{"formula": "Cd2GeSiP4", "sg": "I-4", "case": "(001)-oriented surface, terminated by a half layer of P, with CdSi beneath, from the bulk band edges", "xc": "DFT (r2SCAN)", "electron affinity [eV]": 4.14}
{"formula": "Cs2PtC2", "sg": "P-3m1", "case": "Al on C's site, in the growth that favours it most", "xc": "r²SCAN with HSE06 band edges", "formation energy with Fermi level in mid gap [eV]": 4.53}
{"formula": "Eu4OBr6", "sg": "P6_3mc", "case": "(10-10)-oriented surface, Br-terminated, with 2 Br beneath, from the bulk band edges", "xc": "r²SCAN+rVV10", "ionization potential [eV]": 3.40}
{"formula": "La5Ti5O17", "sg": "Pnnm", "case": "(100)-oriented surface, terminated by O (out of 5 O), with 4 O (out of 5 O) and O beneath", "xc": "DFT (r2SCAN)", "work function [eV]": 3.24}
{"formula": "ZnGexSi1−xP2 (x = 0.375)", "sg": "I-42d", "case": "disordered solid solution", "xc": "DFT (r2SCAN)", "mean nearest neighbour distances (Ge–P) [Å]": 2.32, "mean nearest neighbour distances (Si–P) [Å]": 2.26}
{"formula": "anatase TiO2", "case": "migration of the F interstitial, q = +1", "xc": "CCSD(T) embedded in RPA+", "remark": "At the highest saddle the closed shell isn't the lowest electronic state; In earlier runs, with structures that HSE06 relaxed itself, its barrier was 3.18 eV, so r2SCAN's may not suit this or the later methods; A doubles amplitude reaches 0.26, so one determinant may be a poor start; this method missed its lab check", "migration barrier (within the (0 0 1) plane) [eV]": 2.74}
{"formula": "SrCa2Se3", "sg": "P-3m1", "case": "Se self-interstitial, in the growth environment that most promotes this defect", "xc": "r²SCAN+rVV10 with HSE06 band edges", "formation energy with Fermi level in mid gap [eV]": 1.90}
{"formula": "In2Se2S", "sg": "I4_1md", "case": "N replacing Se", "xc": "r²SCAN+rVV10 with HSE06 band edges", "unpaired electrons (charge +1)": 0.00, "unpaired electrons (charge 0)": 1, "unpaired electrons (charge -1)": 0.00}
{"formula": "hexagonal perovskite RbNiCl3", "case": "(11-20)-oriented surface, Cl-terminated, with RbNiCl beneath", "xc": "r²SCAN+U", "calculated gap at face [eV]": 2.91}
{"formula": "cubic perovskite CsCdF3", "case": "(110)-oriented surface, terminated by a half layer of F, with CsCdF beneath", "xc": "DFT (r2SCAN)", "surface energy [J/m²]": 0.56}
{"formula": "LaIrIn5", "sg": "P4/mmm", "case": "neutral In vacancy defect, 4i site at (0, 0.5, 0.31), In-rich conditions", "xc": "DFT (r2SCAN)", "unrelaxed formation energy [eV]": 1.87, "change of net moment [μB]": 0.0}
{"formula": "HgRh2Se4", "sg": "Fd-3m", "case": "self-trapped hole", "xc": "DFT (r2SCAN)", "remark": "no self-trapped carrier was found", "trapping energy [eV]": 0.00}
{"formula": "bixbyite In2O3", "case": "Si replacing In, position 8a, x/a = 0, y/b = 0, z/c = 0", "xc": "hybrid DFT (HSE06)", "remark": "further charges may be stable", "transition level above valence band (+1/0) [eV]": 2.57, "transition level below conduction band (+1/0) [eV]": 0.03}
{"formula": "beta-Ga2O3", "sg": "C2/m", "case": "complex of Be replacing Ga and F replacing O", "xc": "hybrid DFT (HSE06)", "binding energy (positive if they attract) (Fermi level at the host's own trapped hole's level) [eV]": 0.08, "binding energy (positive if they attract) (Fermi level at mid-gap) [eV]": 1.13, "binding energy (positive if they attract) (Fermi level at the conduction band's bottom) [eV]": 1.13, "binding energy (positive if they attract) (between neutral defects) [eV]": 4.12}
{"formula": "Mg2NF", "sg": "I4_1/amd", "case": "C replacing N, in the growth environment that most promotes this defect", "xc": "r²SCAN with HSE06 band edges", "remark": "further charges may be stable", "formation energy with Fermi level at valence band top (charge +1) [eV]": 1.45, "formation energy with Fermi level at valence band top (charge 0) [eV]": 2.35, "formation energy with Fermi level at valence band top (charge -1) [eV]": 4.16}
{"formula": "CuAlxGa1−xTe2 (x = 0.5)", "sg": "I-42d", "case": "disordered solid solution", "xc": "hybrid DFT (HSE06)", "gaps to the conduction edge at other points (zone-boundary point k = (0.5, 0.5, 0)) [eV]": 1.81, "gaps to the conduction edge at other points (near k = (0.06, 0, 1)) [eV]": 1.94}
{"formula": "Ta5N6", "sg": "P6_3/mcm", "case": "(0001)-oriented surface, terminated by a half layer of Ta, with 3 N beneath", "xc": "DFT (r2SCAN)", "surface energy [J/m²]": 2.40}
{"formula": "wurtzite BeO", "case": "migration of the H interstitial, q = -1", "xc": "DFT (r2SCAN)", "remark": "this method missed its lab check", "migration barrier (within the (0 0 1) plane) [eV]": 1.37}
{"formula": "NixMg1−xTiO3 (x = 0.625)", "sg": "R-3", "case": "disordered solid solution", "xc": "hybrid DFT (HSE06)", "calculated band gap [eV]": 4.38}
{"formula": "CrN2", "sg": "P6_3/mmc", "case": "(10-10)-oriented surface, Cr-terminated, with 4 N beneath", "xc": "DFT (r2SCAN)", "surface energy [J/m²]": 3.10}
{"formula": "SrTiO3", "case": "Be migration by the interstitial mechanism, tetragonal, charge +2", "xc": "RPA+ on r²SCAN's orbitals", "remark": "this method missed its lab check", "migration barrier (in all three dimensions) [eV]": 1.31}
{"formula": "Cu3PSe2S2", "sg": "Pmn2_1", "case": "(100)-oriented surface, terminated by a half layer of Cu, with S beneath", "xc": "DFT (r2SCAN)", "surface energy [J/m²]": 0.42}
{"formula": "ZnHf(SO4)3", "sg": "R3c", "case": "(11-20)-oriented surface, terminated by 4 O, with S and S beneath, from the bulk band edges", "xc": "hybrid DFT (HSE06)", "ionization potential [eV]": 10.83}
{"formula": "monoclinic HfO2", "sg": "P21/c", "case": "Sr on Hf's site next to Ta on Hf's site", "xc": "DFT (r2SCAN)", "remark": "the host may rearrange around Sr_Hf–Ta_Hf(+1)", "transition level above valence band (+1/0) [eV]": -0.32}